Calculated properties

kasolite (PbUSiO6·H2O) by DFT-r2SCAN → formation energy relative to the convex hull 0.0 meV/atom, E_coh per atom 5.48 eV per atom, crystal density 6.47 g/cc, heat of formation with spin-orbit effects included -2.339 eV per atom [experiment: density 6.5 g/cm³ (kasolite, natural mineral)]
La5Ni2Au2 (Cmce, no. 64) by DFT-r2SCAN → plasma frequency 2.04 eV, square root of the mean-square Fermi velocity 2.05 ×10⁵ m/s, figure of merit ρ_0λ 26.8 ×10⁻¹⁶ Ω m², smallest principal plasma frequency 1.88 eV, ħω_p (max) 2.22 eV, ρ × λ (best axis) 24.5 ×10⁻¹⁶ Ω m²
In2GaI3 (Immm, no. 71) by r2SCAN+rVV10 → average electron effective mass 0.29 m₀
BaPaNbO6 (P-31c, no. 163) by DFT-r2SCAN → electron effective mass in the ab plane 5.7 m₀, electron mass parallel to the c-axis 34 m₀
Pd7Cu4Ag (C2/m, no. 12) by DFT-r2SCAN → imaginary part of the interband dielectric function at 0.5 eV 75, imaginary part of the interband dielectric function at 0.75 eV 59, imaginary part of the interband dielectric function at 1 eV 54, imaginary part of the interband dielectric function at 1.25 eV 38, imaginary part of the interband dielectric function at 1.5 eV 27, imaginary part of the interband dielectric function at 2 eV 17
Au8InAl2 (C2/m) by DFT-r2SCAN → enthalpy of formation -0.22 eV per atom
NiIrBi6 (C2/m, no. 12) by r2SCAN+rVV10 → plasma frequency 2.54 eV, square root of the mean-square Fermi velocity 3.89 ×10⁵ m/s, figure of merit ρ_0λ 32.3 ×10⁻¹⁶ Ω m², smallest principal plasma frequency 2.39 eV, ħω_p (max) 2.63 eV, ρ × λ (best axis) 30.3 ×10⁻¹⁶ Ω m²
Cs2TeS4 (C2/m, no. 12) by r2SCAN+rVV10 → energy spacing of the two uppermost valence bands 0.37 eV
NbNi2Zn (P4/mmm) by DFT-r2SCAN → plasma frequency 5.36 eV, square root of the mean-square Fermi velocity 5.06 ×10⁵ m/s, figure of merit ρ_0λ 9.41 ×10⁻¹⁶ Ω m², smallest principal plasma frequency 4.71 eV, ħω_p (max) 5.66 eV, ρ × λ (best axis) 8.19 ×10⁻¹⁶ Ω m²
Mn2Fe2NiIrGa2 (P-4m2, no. 115) by DFT-r2SCAN → magnitude of the Mn spin magnetic moment with spin-orbit coupling 3.33 Bohr magnetons, magnitude of the Ni spin magnetic moment with spin-orbit coupling 0.55 Bohr magnetons
InTe (R3m) by r2SCAN+rVV10 → energy spacing of the two uppermost valence bands 0.98 eV
RaPb4Se5 (Immm) by r2SCAN+rVV10 shifted to the HSE06 gap → real part of the refractive index for E ∥ a at 589 nm 4.50, b-axis refractive index at 589 nm 4.68, c-axis refractive index at 589 nm 4.24